Computed values

Formula; Space group; System; Functional; Remark; Result
adsorbate-free amorphous HfO2; -; "reaction MoCl5 → MoCl4* + Cl* at a full inhibitor layer of butanethiol (bound by BuSH → C4H9S* + H*; 0.8 per nm²), supercell area of 1.19 nm²"; HSE06-D3(BJ)//r²SCAN+rVV10; "not checked against measurements; one patch of a glass that a learned potential made"; energy of the adsorbed products relative to the separated reactants -3.30 eV
3C-SiC; F-43m; Na on C's site, charge +3, Na relaxed off the site, no free-carrier scattering, 1e20 defects/cm³; HSE06 (partly with r²SCAN force constants) + T-matrix and Boltzmann transport; "the same calculation in r2SCAN missed its lab check on dopants that give free carriers; from a small supercell, whose images affect the defect strongly; rough, as an atom is too loosely held to be harmonic"; phonon thermal conductivity at 300 K with the defect's mass mismatch but unchanged force constants 492 W/m-K
rutile TiO2 supercell (16 formula units) with 1 Al and 1 V substituting for Ti atoms; -; minimum-energy arrangement among those tried, cell and ions relaxed to zero stress, Cm, a ≤ b along the undistorted rutile axes, single-domain state, fixed cell, 0 K; DFT-PBEsol; "the same calculation in r2SCAN+rVV10 missed its lab check; the cell is polar, so this may be a frozen ferroelectric's response; undoped rutile TiO2 comes out much too soft"; "isotropic average of the static dielectric tensor 219; εa(0) 182; static κ along the b axis 182; static εr along c 293"
OSG network (SiCOH) of composition Si27C18O45H54 with 1.5 silicon atoms per CH3 group; -; one Kr atom, single-cell bottleneck, center-to-nearest-atom distance 2.53 Å in the pristine glass, closest approach 2.77 Å between Kr and H, evaluated at the transition state; r²SCAN+rVV10; the glass is a bond-switching model; "highest harmonic eigenfrequency of the guest with the glass immobilised 110 cm-1; ω_harm of the guest (2nd highest mode, fixed host) 70 cm-1"
sinoite (N2OSi2); -; point defect Ru_i; DFT-r2SCAN; -; "nearest-neighbour Ru–O distance, charge state +2 2.17 Å; nearest-neighbour Ru–N distance, charge state +1 2.21 Å; nearest-neighbour Ru–O distance, charge state 0 2.13 Å; nearest-neighbour Ru–N distance, charge state -1 2.16 Å; nearest-neighbour Ru–N distance, charge state -2 2.15 Å; nearest-neighbour Ru–N distance, charge state -3 2.16 Å"
bare ruthenium(0001); -; inhibitor layer of methanethiol (bound by MeSH → CH3S* + ½ H2), supercell area of 1.57 nm²; rev-vdW-DF2//r²SCAN+rVV10; r2SCAN+rVV10 missed its lab check on layers' densities and losses; "ΔE per molecule added, θ = 0 → 0.6 nm⁻² -2.38 eV; ΔE per molecule added, θ = 0.6 → 1.3 nm⁻² -2.28 eV; ΔE per molecule added, θ = 1.3 → 2.5 nm⁻² -2.17 eV; ΔE per molecule added, θ = 2.5 → 3.2 nm⁻² -2.04 eV; ΔE per molecule added, θ = 3.2 → 4.4 nm⁻² -1.98 eV; ΔE per molecule added, θ = 4.4 → 5.1 nm⁻² -1.58 eV"
CH3NC(CH3)O adsorbed on the Ni(111) surface; -; -; optB88-vdW//rev-vdW-DF2; the same calculation in rev-vdW-DF2 missed its lab check; energy of formation from CH4(g), NH3(g), H2O(g) and H2(g) 2.09 eV
bare RuAl(110) surface; -; "C atom (bonded to H and 2 C, and to 2 Ru and Al of the surface; one of 3 alike) of intact adsorbed NiCp2, surface coverage 1.00 nm⁻²"; RPBE ΔSCF on r²SCAN+rVV10 geometries; "not checked against measurements; partly dissociated, with a bond stretched by over 18%"; C 1s binding energy shift relative to C bonded to 4 H in gas-phase CH4, with the work function of the adsorbate-free surface added -1.48 eV
aqueous cleavage of the B-O bond of [B(OH)2F-OSiH3]⁻ (a cluster model of borosilicate glass) by water (helped by H3PO4); -; microsolvated by 3 additional H2O, c(etchant) = 1 mol/L, dissociative path; ωB97M-V/SMD//B3LYP-D4; this method missed its lab check; "Gibbs free energy of the reactant complex relative to the separated reactants at 25 °C 2.2 kJ mol⁻¹; Gibbs energy of the first transition state relative to the separated reactants (B-O breaks, 25 °C) 25.1 kJ/mol; relative Gibbs free energy of the intermediate at 25 °C (bond broken and not replaced, separated reactants = 0) -0.8 kJ mol⁻¹; G(TS2) − ΣG(isolated reactants) for the B–O bond-forming step at 25 °C 25.1 kJ mol⁻¹; ΔGPC relative to isolated reactants (T = 25 °C) 9.2 kJ mol⁻¹"
isolated system of one neutral arsenic atom and one neutral lead atom; -; energy: CM frame, scattering: classical, potential: repulsive part, state: lowest found; scalar-relativistic MP2; "not checked against measurements; less sure, as one determinant describes the pair poorly"; σMT(E = 1000 eV) 1.88 Å²
amorphous In-Ga-Zn-O (In:Ga:Zn = 3:1:1); -; "O atom (bonded to 1 In and 2 Ga; 2.23 Å from the defect) at an O vacancy (charge +2; the missing O was bonded to 3 In and 1 Ga; nearest metals Ga at 2.1 Å, In at 2.5 Å, In at 2.5 Å, In at 2.7 Å and In at 3.3 Å)"; DFT-r2SCAN; "such values missed their lab check; a learned potential made the glass"; "¹⁷O NMR quadrupolar coupling parameter C_Q 6.05 MHz; electric field gradient asymmetry parameter 0.58"
gas-phase reaction Sc(Me-amd)3 → Sc(Me-amd)2 + Me-amd; -; Me-amd: N,N'-dimethylacetamidinate; ωB97M-V//PBE0-D3(BJ); not checked against measurements; ΔHr(T = 298 K) 453.4 kJ mol⁻¹
AlN(0001) surface terminated by NH2 on three quarters of the top Al and by NH3 on the remaining quarter; -; reaction Mo(C6H6)2 → Mo(C6H6)* + C6H6, at a gas pressure of 10 Pa, in a 1.00 nm² simulation cell; transition-state theory on HSE06-D3(BJ)//r²SCAN+rVV10; "r2SCAN+rVV10 missed its lab check on sticking probabilities; a lower path may exist; a structure isn't fully relaxed; an upper limit; from a constrained structure, not a true saddle; the polar slab has an unscreened field; with estimated vibrations"; log10 of the reaction probability at 250 °C -22.2
SiO2/Si(001) stack; -; model's 4 Si atoms bonded to three O and one Si in the Si in a stack; PBEsol on HSE06 geometries; "atoms' shifts narrowly missed their lab check; one small model of the interface; the frozen core made Si's shifts 12% too large in test molecules"; "⟨ΔEB⟩ of Si 2p (initial state, zero at the mean line inside the Si) 1.28 eV; min. initial-state Si 2p CLS (vs. Si interior average) 0.91 eV; maximum initial-state Si 2p core-level shift relative to the mean line inside the Si 1.45 eV"
interstitial H near the interface of amorphous HfO2 on amorphous Al2O3; -; 0.8 Å into the amorphous Al2O3 from interface 2, bonded to 1 O at charge +1, bonded to 2 Hf at charge -1; HISS; "one site in one model; a metastable level in HSE06; the H stays a proton, with its electrons on the stack's own atoms; a charge may be bound only by the small cell; its depth differs with its charge; the same calculation in HSE06 missed its lab check"; (+1/0) charge transition level above the VBM of amorphous HfO2 5.58 eV
(0001) surface of β-Si3N4 with NH2 and NH coverages of 6.0 and 6.0 nm⁻²; -; "Si atom (in Cl2HSi; bonded to H and 2 Cl, and to N of the surface) of the adsorbed product of the step N-H* + SiHCl3 → N-SiHCl2* + HCl, surface coverage 0.67 nm⁻²"; PBEsol ΔSCF on r²SCAN+rVV10 geometries; "not checked against measurements; the product may have lower forms"; Si 2p3/2 core-level shift relative to Si bonded to H and 3 Cl in gas-phase SiHCl3 -2.90 eV